Calculated properties

CdZnSn2O6 in R3, R3 order with 100% unlike pairs / DFT-PBE / lattice parameter a 5.480 Å / unit cell dimension c 14.31 Å / ρ 6.841 g cm⁻³ / mean distance to the closest neighbouring atom 2.089 Å
ordered W0.25Mo0.75O3 in Pm, +0.5% biaxial strain parallel to (001) / rVV10 / lattice parameter a 3.926 Å / cell length b 3.749 Å / unit cell dimension c 14.05 Å / ρ 5.329 g cm⁻³ / mean distance to the closest neighbouring atom 1.785 Å / smallest first-neighbour distance of tungsten 1.711 Å
ordered Hf0.25Ti0.75O2 in C222, P = 16 GPa / DFT-PBEsol / lattice parameter a 5.358 Å / cell length b 9.276 Å / unit cell dimension c 5.369 Å / ρ 5.602 g cm⁻³ / mean distance to the closest neighbouring atom 1.904 Å / smallest first-neighbour distance of oxygen 1.874 Å
CdCl2 in R-3m, +1% biaxial strain parallel to (0001) / PBE+D3(BJ) / lattice parameter a 3.903 Å / unit cell dimension c 17.39 Å / ρ 3.981 g cm⁻³ / mean distance to the closest neighbouring atom 2.665 Å / smallest first-neighbour distance of cadmium 2.665 Å / maximum distance from Cd to its first-shell neighbors 2.665 Å; vs measured: unstrained CdCl2 (CdCl2 type, R-3m): a = 3.846 Å; unstrained CdCl2 (hexagonal, R-3m): density = 4.05 g/cm³
V6FeNi in Pm-3 / DFT-PBE / lattice parameter a 4.654 Å / ρ 6.920 g cm⁻³ / mean distance to the closest neighbouring atom 2.380 Å
PtNi3Ge4 in Pm, -0.5% biaxial strain parallel to (100) / DFT-PBE / lattice parameter a 5.495 Å / cell length b 3.547 Å / unit cell dimension c 5.946 Å / ρ 9.481 g cm⁻³ / mean distance to the closest neighbouring atom 2.392 Å / smallest first-neighbour distance of platinum 2.455 Å
PbCdSSe in P63mc, -0.75% uniaxial strain along [0001] / DFT-PBE / lattice parameter a 4.191 Å / unit cell dimension c 15.54 Å / ρ 6.050 g cm⁻³ / mean distance to the closest neighbouring atom 2.691 Å / smallest first-neighbour distance of cadmium 2.588 Å / maximum distance from Cd to its first-shell neighbors 2.710 Å
Ga2Al3BN6 in Cm / DFT-PBEsol / lattice parameter a 11.27 Å / cell length b 3.050 Å / unit cell dimension c 7.171 Å / ρ 4.389 g cm⁻³ / mean distance to the closest neighbouring atom 1.787 Å / angle between the a and c axes of the conventional cell 104.6 deg
Cr5Te8 in P-3m1, -1% biaxial strain parallel to (0001) / DFT-PBE / lattice parameter a 7.813 Å / unit cell dimension c 6.245 Å / ρ 6.442 g cm⁻³ / mean distance to the closest neighbouring atom 2.729 Å / smallest first-neighbour distance of chromium 2.713 Å / maximum distance from Cr to its first-shell neighbors 3.123 Å
CrMoN2 in P-3m1 / DFT-PBE (remark: doubtful) / lattice parameter a 2.797 Å / unit cell dimension c 5.398 Å / ρ 7.989 g cm⁻³ / mean distance to the closest neighbouring atom 2.075 Å / smallest first-neighbour distance of nitrogen 2.043 Å / maximum distance from N to its first-shell neighbors 2.168 Å
ordered InGa0.5Al0.5S3 in P-6m2, P = 1.5 GPa / DFT-PBE / lattice parameter a 3.971 Å / unit cell dimension c 15.40 Å / ρ 4.095 g cm⁻³ / mean distance to the closest neighbouring atom 2.444 Å / smallest first-neighbour distance of indium 2.666 Å / maximum distance from In to its first-shell neighbors 2.672 Å
CuSnO2, sheet / DFT-PBE / lattice parameter a 3.841 Å / mean distance to the closest neighbouring atom 2.029 Å / out-of-plane distance between the outermost atoms 1.540 Å
VOF in P21/c / DFT-PBEsol / lattice parameter a 5.065 Å / cell length b 4.837 Å / unit cell dimension c 4.987 Å / ρ 4.769 g cm⁻³ / mean distance to the closest neighbouring atom 2.012 Å / angle between the a and c axes of the conventional cell 101.6 deg; vs measured: VOF (rutile, P42/mnm): density = 4.41 g/cm³ (X-ray density, X-ray cell)
MgZn2O3 in Cm, +0.8% biaxial strain in the (001) plane / DFT (LDA) / lattice parameter a 16.81 Å / cell length b 3.248 Å / unit cell dimension c 5.070 Å / ρ 4.872 g cm⁻³ / mean distance to the closest neighbouring atom 1.954 Å / smallest first-neighbour distance of oxygen 1.946 Å
Li2BiNbO6 in R-3 / DFT-PBE / lattice parameter a 5.266 Å / unit cell dimension c 14.46 Å / ρ 5.905 g cm⁻³ / mean distance to the closest neighbouring atom 1.988 Å / smallest first-neighbour distance of bismuth 2.136 Å / maximum distance from Bi to its first-shell neighbors 2.136 Å
AlB3N4 in P3m1, +1% biaxial strain parallel to (11-20) / DFT-PBE / lattice parameter a 2.724 Å / unit cell dimension c 9.067 Å / ρ 3.313 g cm⁻³ / mean distance to the closest neighbouring atom 1.600 Å / smallest first-neighbour distance of nitrogen 1.539 Å / maximum distance from N to its first-shell neighbors 1.673 Å